Relaxed structures from a DFT study of Zn at the coincidence interface of Rh(111) with N-terminated TiN(111)

They can include metastable forms and reference structures, such as a clean host or a free molecule. Learned potentials proposed many of the starting structures, and made any amorphous part.

A periodic cell (N52Rh95Ti39Zn), relaxed in r2SCAN with the first 42 atoms held:
187
Lattice="10.7495 0 0 -5.3747 9.3093 0 -5.3747 3.1031 21.6533" pbc="T T T"
Ti 5.374 3.112 17.783
Ti -2.484 3.81 17.783
Ti 0.38 4.551 17.793
Ti 3.301 5.223 17.793
Ti -4.519 5.936 17.786
Ti -1.626 6.723 17.834
Ti 1.259 7.416 17.793
Ti -6.606 8.067 17.834
Ti -0.823 9.596 17.786
Ti -8.7 10.267 17.783
Ti -5.842 10.967 17.786
Ti -2.952 11.709 17.834
Ti -3.728 8.833 17.927
N 0.761 2.892 18.72
N 3.7 3.566 18.724
N -1.254 5.034 18.724
N 1.647 5.73 18.673
N -6.202 6.382 18.72
N -0.368 7.916 18.72
N 2.494 8.59 18.724
N -3.282 7.118 18.843
N -5.437 9.304 18.843
N -2.466 10.077 18.843
N -4.146 4.289 18.853
N 0.416 10.743 18.853
N -7.455 11.467 18.853
Rh -2.357 3.338 20.601
Rh 0.396 3.372 20.629
Rh 3.08 3.438 20.626
Rh -5.03 3.458 20.601
Rh -1.055 5.634 20.626
Rh -6.436 5.826 20.629
Rh -3.788 5.757 20.551
Rh -2.447 7.959 20.623
Rh 0.23 7.992 20.629
Rh -7.835 8.117 20.626
Rh -5.126 8.16 20.623
Rh -1.035 10.319 20.551
Rh -9.172 10.393 20.601
Rh -6.362 10.422 20.551
Rh -3.612 10.38 20.623
Rh 1.647 5.73 20.652
Rh 2.982 1.827 1.144
Rh 0.291 1.861 1.144
Rh 1.614 4.17 1.14
Rh -2.395 6.534 1.137
Rh 3.029 6.485 1.13
Rh 5.683 6.491 1.139
Rh 0.309 6.55 1.13
Rh -1.024 8.844 1.136
Rh 4.367 8.832 1.136
Rh 5.689 1.85 1.157
Rh 8.371 1.861 1.158
Rh 4.326 4.144 1.156
Rh -1.062 4.213 1.155
Rh 7.019 4.178 1.16
Rh -3.725 8.835 1.159
Rh 1.69 8.842 1.157
Rh -1.031 1.077 3.329
Rh 1.652 1.079 3.329
Rh 4.334 1.084 3.33
Rh 7.03 1.073 3.346
Rh -2.373 3.411 3.346
Rh 0.313 3.411 3.328
Rh 2.991 3.409 3.339
Rh 5.682 3.409 3.346
Rh -3.716 5.741 3.336
Rh -1.028 5.744 3.343
Rh 1.654 5.733 3.323
Rh 4.337 5.739 3.329
Rh -5.064 8.062 3.33
Rh -2.375 8.066 3.331
Rh 0.312 8.059 3.329
Rh 2.999 8.058 3.341
Rh -1.034 2.625 5.522
Rh 1.652 2.631 5.533
Rh 4.346 2.63 5.538
Rh 7.032 2.625 5.543
Rh -2.376 4.96 5.541
Rh 0.312 4.959 5.519
Rh 3.002 4.959 5.519
Rh 5.695 4.959 5.527
Rh -3.716 7.293 5.538
Rh -1.026 7.3 5.539
Rh 1.658 7.291 5.52
Rh 4.345 7.29 5.534
Rh -5.064 9.618 5.533
Rh -2.374 9.621 5.537
Rh 0.308 9.623 5.528
Rh 2.999 9.617 5.544
Rh 0.329 1.834 7.724
Rh 8.378 1.828 7.741
Rh 3.01 1.878 7.727
Rh 5.657 1.897 7.736
Rh -3.678 4.206 7.737
Rh -1.002 4.16 7.713
Rh 1.665 4.196 7.704
Rh 4.361 4.231 7.714
Rh -5.044 6.541 7.73
Rh -2.354 6.512 7.731
Rh 0.314 6.51 7.715
Rh 2.997 6.514 7.705
Rh -3.716 8.843 7.709
Rh -1.064 8.847 7.732
Zn 1.623 8.848 7.725
Rh 4.344 8.832 7.725
Rh -2.315 3.314 9.908
Rh 0.392 3.351 9.889
Rh 3.077 3.478 9.885
Rh 5.755 3.523 9.906
Rh -1.014 5.646 9.896
Rh 1.658 5.749 9.863
Rh 4.362 5.841 9.896
Rh -2.418 8.012 9.923
Rh 0.209 8.025 9.906
Rh -5.09 8.139 9.926
Rh 2.913 8.097 9.875
Rh -6.46 10.354 9.946
Rh -3.634 10.385 9.92
Rh 1.561 10.416 9.891
Rh -3.659 5.724 9.96
Rh -1.011 10.464 9.955
N -2.028 2.159 11.682
N -4.18 4.338 11.688
N -3.313 7.17 11.671
N -5.381 9.299 11.672
N -2.509 10.021 11.677
N 0.369 10.69 11.676
N 0.793 2.87 11.795
N 3.657 3.544 11.802
N -1.258 5.077 11.802
N 1.642 5.73 11.845
N 4.545 6.423 11.801
N -0.414 7.895 11.799
N 2.521 8.572 11.792
Ti 7.014 2.625 12.595
Ti 4.105 1.86 12.732
Ti -0.855 3.394 12.687
Ti 2.029 4.045 12.725
Ti 4.912 4.734 12.691
Ti -2.942 5.521 12.737
Ti -0.013 6.238 12.73
Ti 2.905 6.916 12.716
Ti -4.977 7.646 12.738
Ti -2.088 8.347 12.745
Ti 0.855 9.063 12.684
Ti -7 9.8 12.721
Ti -4.14 10.503 12.735
N 5.37 3.098 14.024
N -2.5 3.816 14.022
N 2.055 10.274 14.021
N 2.464 2.376 14.069
N 0.398 4.534 14.085
N 3.3 5.249 14.085
N -4.553 5.976 14.058
N -1.672 6.693 14.071
N 1.233 7.405 14.085
N -6.614 8.119 14.066
N -3.734 8.832 14.063
N -0.848 9.55 14.056
N -5.796 10.97 14.056
Ti -4.148 4.28 15.234
Ti 0.419 10.747 15.231
Ti -7.464 11.471 15.231
Ti 0.796 2.848 15.262
Ti 3.715 3.552 15.26
Ti -1.276 5.024 15.259
Ti 1.646 5.73 15.259
Ti -6.186 6.433 15.262
Ti -3.313 7.177 15.293
Ti -0.427 7.905 15.264
Ti 2.492 8.612 15.256
Ti -5.373 9.298 15.289
Ti -2.508 10.022 15.29
N 2.055 4.054 16.435
N -0.012 6.211 16.435
N 2.89 6.925 16.434
N -3.73 2.626 16.46
N -0.849 3.339 16.453
N 4.96 4.766 16.453
N -2.909 5.483 16.466
N -4.963 7.644 16.499
N -2.084 8.36 16.5
N 0.822 9.084 16.452
N -7.043 9.797 16.464
N -4.145 10.494 16.499
N -1.24 11.219 16.466

A periodic cell (N52Rh95Ti39Zn), relaxed in r2SCAN with the first 42 atoms held:
187
Lattice="10.7495 0 0 -5.3747 9.3093 0 -5.3747 3.1031 21.6533" pbc="T T T"
Ti 5.374 3.112 17.783
Ti -2.484 3.81 17.783
Ti 0.38 4.551 17.793
Ti 3.301 5.223 17.793
Ti -4.519 5.936 17.786
Ti -1.626 6.723 17.834
Ti 1.259 7.416 17.793
Ti -6.606 8.067 17.834
Ti -0.823 9.596 17.786
Ti -8.7 10.267 17.783
Ti -5.842 10.967 17.786
Ti -2.952 11.709 17.834
Ti -3.728 8.833 17.927
N 0.761 2.892 18.72
N 3.7 3.566 18.724
N -1.254 5.034 18.724
N 1.647 5.73 18.673
N -6.202 6.382 18.72
N -0.368 7.916 18.72
N 2.494 8.59 18.724
N -3.282 7.118 18.843
N -5.437 9.304 18.843
N -2.466 10.077 18.843
N -4.146 4.289 18.853
N 0.416 10.743 18.853
N -7.455 11.467 18.853
Rh -2.357 3.338 20.601
Rh 0.396 3.372 20.629
Rh 3.08 3.438 20.626
Rh -5.03 3.458 20.601
Rh -1.055 5.634 20.626
Rh -6.436 5.826 20.629
Rh -3.788 5.757 20.551
Rh -2.447 7.959 20.623
Rh 0.23 7.992 20.629
Rh -7.835 8.117 20.626
Rh -5.126 8.16 20.623
Rh -1.035 10.319 20.551
Rh -9.172 10.393 20.601
Rh -6.362 10.422 20.551
Rh -3.612 10.38 20.623
Rh 1.647 5.73 20.652
Rh 2.968 1.827 1.14
Rh 0.282 1.858 1.136
Rh 1.604 4.163 1.131
Rh -2.404 6.533 1.144
Rh 0.302 6.548 1.131
Rh 3.018 6.482 1.133
Rh 5.671 6.49 1.137
Rh -1.032 8.843 1.136
Rh 4.357 8.832 1.138
Rh 5.678 1.846 1.158
Rh 8.362 1.856 1.159
Rh 4.312 4.142 1.153
Rh -1.068 4.207 1.159
Rh 7.005 4.173 1.164
Rh -3.735 8.835 1.156
Rh 1.68 8.84 1.155
Rh -1.049 1.072 3.337
Rh 1.637 1.078 3.328
Rh 4.316 1.081 3.337
Rh 7.011 1.072 3.348
Rh -2.391 3.408 3.341
Rh 0.294 3.408 3.321
Rh 2.973 3.405 3.341
Rh 5.664 3.407 3.337
Rh -3.734 5.738 3.336
Rh -1.046 5.74 3.337
Rh 1.637 5.733 3.332
Rh 4.321 5.734 3.329
Rh -5.079 8.059 3.329
Rh -2.394 8.061 3.322
Rh 0.292 8.057 3.329
Rh 2.984 8.053 3.342
Rh -1.056 2.626 5.522
Rh 1.625 2.627 5.528
Rh 4.324 2.631 5.538
Rh 7.006 2.632 5.535
Rh 2.983 4.949 5.528
Rh -2.402 4.954 5.54
Rh 0.282 4.951 5.517
Rh 5.674 4.954 5.522
Rh -3.738 7.286 5.534
Rh -1.06 7.291 5.524
Rh 1.63 7.29 5.524
Rh 4.329 7.282 5.534
Rh -5.081 9.614 5.541
Rh -2.403 9.615 5.537
Rh 0.278 9.626 5.533
Rh 2.977 9.618 5.543
Rh 0.29 1.83 7.728
Rh 8.34 1.814 7.736
Zn 2.975 1.879 7.739
Rh 5.633 1.874 7.741
Rh -1.029 4.148 7.708
Rh 1.633 4.194 7.704
Rh 4.334 4.227 7.714
Rh 7.035 4.197 7.733
Rh -2.387 6.503 7.725
Rh 0.284 6.505 7.705
Rh 2.967 6.518 7.71
Rh 5.677 6.538 7.731
Rh -3.747 8.831 7.707
Rh -1.085 8.832 7.724
Rh 1.586 8.837 7.719
Rh 4.304 8.832 7.733
Rh -2.361 3.306 9.891
Rh 0.367 3.346 9.885
Rh 3.04 3.495 9.893
Rh 5.698 3.5 9.884
Rh -1.036 5.636 9.884
Rh 1.633 5.745 9.867
Rh 4.33 5.841 9.899
Rh -2.45 8.008 9.913
Rh 0.196 8.022 9.897
Rh -5.121 8.14 9.926
Rh 2.88 8.101 9.888
Rh -3.685 10.389 9.893
Rh -1.107 10.415 9.944
Rh 1.48 10.394 9.933
Rh -3.687 5.699 9.972
Rh -6.493 10.362 9.978
N -2.484 10.034 11.65
N -2.007 2.153 11.675
N -4.165 4.343 11.679
N -3.304 7.173 11.671
N -5.379 9.291 11.681
N 0.413 10.701 11.707
N 0.808 2.868 11.788
N 3.677 3.537 11.797
N -1.246 5.08 11.799
N 1.652 5.726 11.848
N 4.553 6.424 11.802
N -0.396 7.9 11.802
N 2.54 8.568 11.806
Ti 7.04 2.632 12.6
Ti 4.132 1.863 12.731
Ti -0.838 3.395 12.685
Ti 2.045 4.039 12.725
Ti 4.926 4.732 12.682
Ti -2.927 5.528 12.733
Ti -0.001 6.238 12.727
Ti 2.916 6.906 12.728
Ti -4.967 7.647 12.74
Ti -2.071 8.35 12.732
Ti 0.882 9.064 12.697
Ti -6.982 9.8 12.741
Ti -4.118 10.499 12.719
N 5.383 3.1 14.025
N -2.487 3.816 14.021
N 2.071 10.275 14.031
N 2.475 2.373 14.065
N 0.408 4.535 14.083
N 3.31 5.246 14.085
N -4.542 5.976 14.057
N -1.664 6.695 14.067
N 1.242 7.404 14.089
N -6.604 8.118 14.073
N -3.721 8.834 14.058
N -0.837 9.55 14.057
N -5.782 10.972 14.054
Ti -4.14 4.282 15.232
Ti 0.428 10.747 15.236
Ti -7.456 11.473 15.235
Ti 0.804 2.845 15.26
Ti 3.723 3.553 15.258
Ti -1.269 5.024 15.259
Ti 1.65 5.727 15.26
Ti -6.178 6.433 15.264
Ti -3.304 7.179 15.29
Ti -0.421 7.905 15.263
Ti 2.501 8.61 15.262
Ti -5.364 9.298 15.29
Ti -2.5 10.023 15.286
N 2.061 4.054 16.434
N -0.007 6.211 16.435
N 2.895 6.923 16.435
N -3.725 2.627 16.461
N -0.843 3.34 16.452
N 4.966 4.766 16.453
N -2.904 5.484 16.466
N -4.957 7.644 16.5
N -2.079 8.36 16.498
N 0.826 9.084 16.453
N -7.036 9.797 16.466
N -4.139 10.494 16.499
N -1.235 11.219 16.465

A periodic cell (N52Rh95Ti39Zn), relaxed in r2SCAN with the first 42 atoms held:
187
Lattice="10.7495 0 0 -5.3747 9.3093 0 -5.3747 3.1031 21.6533" pbc="T T T"
Ti 5.374 3.112 17.783
Ti -2.484 3.81 17.783
Ti 0.38 4.551 17.793
Ti 3.301 5.223 17.793
Ti -4.519 5.936 17.786
Ti -1.626 6.723 17.834
Ti 1.259 7.416 17.793
Ti -6.606 8.067 17.834
Ti -0.823 9.596 17.786
Ti -8.7 10.267 17.783
Ti -5.842 10.967 17.786
Ti -2.952 11.709 17.834
Ti -3.728 8.833 17.927
N 0.761 2.892 18.72
N 3.7 3.566 18.724
N -1.254 5.034 18.724
N 1.647 5.73 18.673
N -6.202 6.382 18.72
N -0.368 7.916 18.72
N 2.494 8.59 18.724
N -3.282 7.118 18.843
N -5.437 9.304 18.843
N -2.466 10.077 18.843
N -4.146 4.289 18.853
N 0.416 10.743 18.853
N -7.455 11.467 18.853
Rh -2.357 3.338 20.601
Rh 0.396 3.372 20.629
Rh 3.08 3.438 20.626
Rh -5.03 3.458 20.601
Rh -1.055 5.634 20.626
Rh -6.436 5.826 20.629
Rh -3.788 5.757 20.551
Rh -2.447 7.959 20.623
Rh 0.23 7.992 20.629
Rh -7.835 8.117 20.626
Rh -5.126 8.16 20.623
Rh -1.035 10.319 20.551
Rh -9.172 10.393 20.601
Rh -6.362 10.422 20.551
Rh -3.612 10.38 20.623
Rh 1.647 5.73 20.652
Rh 2.973 1.826 1.135
Rh 0.29 1.855 1.144
Rh 1.61 4.161 1.132
Rh -2.401 6.531 1.135
Rh 0.306 6.546 1.129
Rh 3.022 6.48 1.133
Rh 5.676 6.487 1.138
Rh -1.029 8.842 1.142
Rh 4.362 8.828 1.137
Rh 5.682 1.846 1.157
Rh 8.364 1.854 1.164
Rh 4.318 4.139 1.155
Rh -1.066 4.211 1.16
Rh 7.012 4.174 1.159
Rh -3.73 8.831 1.158
Rh 1.685 8.837 1.153
Rh -1.041 1.067 3.334
Rh 1.642 1.074 3.323
Rh 4.327 1.074 3.336
Rh 7.02 1.069 3.339
Rh -2.383 3.405 3.344
Rh 0.305 3.403 3.327
Rh 2.982 3.401 3.342
Rh 5.67 3.403 3.346
Rh -3.724 5.735 3.337
Rh -1.04 5.733 3.333
Rh 1.644 5.73 3.331
Rh 4.329 5.732 3.329
Rh 2.991 8.049 3.342
Rh -5.07 8.055 3.331
Rh -2.382 8.059 3.331
Rh 0.299 8.053 3.329
Rh -1.047 2.618 5.528
Rh 1.639 2.617 5.529
Rh 4.333 2.615 5.543
Rh 7.019 2.622 5.534
Rh 0.292 4.947 5.518
Rh 2.992 4.949 5.524
Rh -2.388 4.952 5.536
Rh 5.685 4.951 5.527
Rh -3.72 7.286 5.546
Rh -1.043 7.282 5.533
Rh 1.639 7.288 5.525
Rh 4.34 7.281 5.534
Rh -5.071 9.608 5.535
Rh -2.388 9.606 5.537
Rh 0.297 9.612 5.532
Rh 2.987 9.615 5.534
Rh 0.319 1.823 7.725
Rh 8.354 1.806 7.731
Rh 2.986 1.875 7.729
Rh 5.648 1.885 7.737
Rh -1.02 4.15 7.709
Rh -3.694 4.193 7.732
Rh 1.65 4.185 7.708
Rh 4.345 4.217 7.714
Rh -2.371 6.493 7.734
Rh 0.299 6.49 7.704
Rh 2.98 6.511 7.708
Rh 5.697 6.531 7.733
Rh -3.726 8.832 7.715
Rh 1.614 8.827 7.709
Rh 4.321 8.822 7.726
Zn -1.059 8.851 7.758
Rh -2.34 3.296 9.895
Rh 0.373 3.343 9.889
Rh 3.058 3.474 9.892
Rh 5.73 3.497 9.903
Rh -1.025 5.644 9.886
Rh 1.646 5.729 9.869
Rh 4.345 5.824 9.892
Rh -2.453 7.987 9.94
Rh 0.213 8.017 9.89
Rh -5.111 8.12 9.925
Rh 2.892 8.082 9.892
Rh -3.668 10.371 9.911
Rh 1.511 10.377 9.894
Rh -3.68 5.695 9.965
Rh -6.475 10.347 9.955
Rh -1.069 10.452 9.968
N -2.021 2.158 11.679
N -4.173 4.342 11.682
N -3.311 7.177 11.679
N -5.376 9.302 11.67
N -2.498 10.027 11.664
N 0.391 10.693 11.684
N 0.797 2.871 11.794
N 3.66 3.546 11.802
N -1.256 5.08 11.798
N 1.645 5.732 11.847
N 4.546 6.427 11.798
N -0.415 7.901 11.794
N 2.532 8.573 11.799
Ti 7.021 2.628 12.593
Ti 4.115 1.863 12.728
Ti -0.851 3.396 12.683
Ti 2.031 4.045 12.728
Ti 4.918 4.738 12.687
Ti -2.938 5.525 12.735
Ti -0.011 6.244 12.72
Ti 2.91 6.912 12.727
Ti -4.973 7.649 12.742
Ti -2.084 8.35 12.747
Ti 0.867 9.06 12.683
Ti -6.991 9.805 12.733
Ti -4.134 10.504 12.736
N 5.374 3.101 14.021
N -2.496 3.817 14.022
N 2.061 10.274 14.023
N 2.469 2.377 14.067
N 0.4 4.537 14.085
N 3.303 5.25 14.086
N -4.549 5.977 14.058
N -1.669 6.695 14.069
N 1.234 7.406 14.084
N -6.611 8.121 14.069
N -3.73 8.835 14.063
N -0.843 9.553 14.056
N -5.791 10.974 14.055
Ti -4.146 4.283 15.232
Ti 0.423 10.748 15.231
Ti -7.46 11.473 15.232
Ti 0.798 2.848 15.262
Ti 3.718 3.554 15.258
Ti -1.272 5.027 15.257
Ti 1.646 5.73 15.26
Ti -6.184 6.436 15.263
Ti -3.311 7.181 15.292
Ti -0.424 7.907 15.264
Ti 2.496 8.614 15.259
Ti -5.37 9.298 15.29
Ti -2.504 10.025 15.289
N 2.057 4.055 16.434
N -0.01 6.212 16.434
N 2.891 6.925 16.434
N -3.728 2.628 16.46
N -0.847 3.341 16.453
N 4.962 4.767 16.453
N -2.907 5.484 16.465
N -4.961 7.645 16.5
N -2.082 8.36 16.499
N 0.824 9.085 16.453
N -7.041 9.798 16.465
N -4.143 10.496 16.499
N -1.238 11.22 16.465

A slab (N52Rh95Ti39Zn), relaxed in r2SCAN with the first 42 atoms held:
187
Lattice="10.7495 0 0 -5.3747 9.3093 0 0 0 32.72" pbc="T T F"
Ti 4.55 0.288 12.48
Ti 7.422 0.958 12.477
Ti -0.469 1.658 12.48
Ti 2.421 2.4 12.529
Ti 5.373 3.112 12.477
Ti 8.263 3.81 12.477
Ti 0.378 4.551 12.488
Ti 3.299 5.223 12.488
Ti 6.228 5.936 12.48
Ti -1.627 6.724 12.529
Ti 1.257 7.416 12.488
Ti 4.141 8.067 12.529
Ti -3.73 8.833 12.622
N 0.759 2.892 13.415
N 3.698 3.566 13.418
N -1.256 5.034 13.418
N 1.645 5.73 13.367
N 4.545 6.382 13.415
N -0.37 7.916 13.415
N 2.493 8.59 13.418
N 2.907 0.768 13.537
N 5.789 1.435 13.547
N 8.667 2.158 13.547
N 6.601 4.289 13.547
N -3.284 7.118 13.537
N 5.31 9.304 13.537
Rh 4.339 1.011 15.246
Rh 9.76 1.114 15.246
Rh 6.96 5.757 15.246
Rh 1.761 1.071 15.317
Rh 6.95 1.084 15.296
Rh 8.39 3.339 15.296
Rh 0.394 3.373 15.324
Rh 3.078 3.438 15.32
Rh 5.717 3.459 15.296
Rh -1.057 5.635 15.32
Rh 1.645 5.73 15.347
Rh 4.311 5.826 15.324
Rh -2.448 7.959 15.317
Rh 0.228 7.992 15.324
Rh 2.913 8.118 15.32
Rh 5.621 8.16 15.317
N 10.744 0 6.519
N 2.882 0.715 6.519
N 5.776 1.433 6.507
N 8.676 2.148 6.507
N 0.817 2.861 6.509
N 3.711 3.579 6.508
N 6.607 4.301 6.507
N -1.251 5.017 6.508
N 1.645 5.73 6.501
N 4.543 6.448 6.508
N -3.316 7.166 6.518
N -0.426 7.881 6.508
N 2.475 8.595 6.508
Ti 9.091 0.48 7.277
Ti 1.231 1.195 7.287
Ti 4.124 1.907 7.277
Ti 7.02 2.627 7.265
Ti -0.836 3.346 7.269
Ti 2.057 4.059 7.266
Ti 4.949 4.774 7.269
Ti -2.906 5.494 7.277
Ti -0.009 6.209 7.266
Ti 2.887 6.923 7.266
Ti 5.779 7.639 7.286
Ti -2.076 8.356 7.287
Ti 0.82 9.07 7.269
N 4.534 0.24 8.818
N 7.434 0.955 8.806
N -0.42 1.667 8.818
N 2.466 2.384 8.818
N 5.364 3.104 8.805
N 8.26 3.822 8.805
N 0.406 4.534 8.806
N 3.3 5.255 8.806
N 6.195 5.974 8.818
N -1.665 6.692 8.817
N 1.228 7.4 8.805
N 4.132 8.115 8.817
N -3.73 8.833 8.834
Ti 5.791 1.431 9.93
Ti 8.669 2.162 9.931
Ti 0.806 2.869 9.931
Ti 3.709 3.557 9.935
Ti 6.597 4.288 9.931
Ti -1.271 5.028 9.935
Ti 1.643 5.731 9.908
Ti 4.541 6.434 9.931
Ti -0.415 7.888 9.931
Ti 2.495 8.606 9.935
Ti 2.878 0.712 9.971
Ti -3.319 7.17 9.968
Ti 5.373 9.308 9.969
N -0.843 3.339 11.146
N 2.057 4.055 11.125
N 4.959 4.772 11.146
N -0.011 6.21 11.125
N 2.889 6.924 11.125
N 0.816 9.08 11.146
N 9.082 0.483 11.161
N 1.233 1.186 11.186
N 4.132 1.912 11.161
N 7.019 2.627 11.16
N -2.906 5.486 11.16
N 5.786 7.645 11.186
N -2.084 8.358 11.186
Rh 0.304 0.334 17.486
Rh 3.017 0.278 17.486
Rh 5.673 0.285 17.487
Rh 8.348 0.321 17.489
Rh -1.03 2.631 17.487
Rh 1.68 2.631 17.505
Rh 4.359 2.628 17.487
Rh 7.019 2.625 17.511
Rh -2.399 4.929 17.488
Rh 0.307 4.946 17.508
Rh 2.99 4.961 17.508
Rh 5.665 4.963 17.488
Rh -1.058 7.247 17.505
Rh -3.762 7.265 17.495
Rh 1.635 7.279 17.507
Rh 4.311 7.31 17.505
Rh 0.299 1.846 19.676
Rh 2.989 1.846 19.686
Rh 5.674 1.848 19.678
Rh 8.362 1.849 19.678
Rh -1.046 4.175 19.681
Rh 1.643 4.173 19.701
Rh 4.331 4.173 19.681
Rh 7.017 4.176 19.678
Rh -2.391 6.503 19.697
Rh 0.298 6.506 19.692
Rh 2.987 6.507 19.692
Rh 5.674 6.505 19.688
Rh -3.733 8.834 19.691
Rh -1.049 8.833 19.678
Rh 1.642 8.834 19.683
Rh 4.331 8.835 19.688
Rh 1.643 1.067 21.88
Rh 4.331 1.071 21.888
Rh 7.019 1.073 21.892
Rh 9.707 1.078 21.889
Rh 0.299 3.404 21.891
Rh 2.985 3.4 21.895
Rh 5.672 3.398 21.891
Rh 8.361 3.401 21.892
Rh -1.052 5.73 21.879
Rh 1.642 5.725 21.895
Rh 4.333 5.727 21.875
Rh 7.014 5.724 21.893
Rh -2.387 8.055 21.896
Rh 0.303 8.052 21.888
Rh 2.986 8.054 21.891
Rh 5.67 8.055 21.896
Rh 0.304 0.301 24.064
Rh 2.979 0.299 24.064
Rh 5.671 0.295 24.066
Rh 8.365 0.295 24.067
Rh -1.04 2.629 24.07
Rh 1.64 2.637 24.084
Rh 4.321 2.624 24.071
Rh 7.016 2.626 24.068
Rh 0.309 4.945 24.089
Rh 2.971 4.941 24.087
Rh -2.387 4.957 24.065
Rh 5.663 4.953 24.063
Rh -3.736 7.278 24.077
Rh -1.046 7.272 24.064
Rh 1.643 7.272 24.075
Rh 4.328 7.269 24.064
Rh 0.284 1.837 26.222
Rh 3.003 1.835 26.223
Rh 5.674 1.849 26.223
Rh 8.363 1.85 26.223
Rh -1.062 4.167 26.224
Rh 4.35 4.167 26.223
Rh 7.019 4.175 26.224
Rh -2.379 6.497 26.221
Rh 0.298 6.521 26.223
Rh 2.992 6.523 26.224
Rh 5.666 6.496 26.221
Rh -3.732 8.84 26.221
Rh -1.045 8.829 26.223
Rh 1.642 8.829 26.223
Rh 4.331 8.831 26.223
Zn 1.645 4.175 26.365
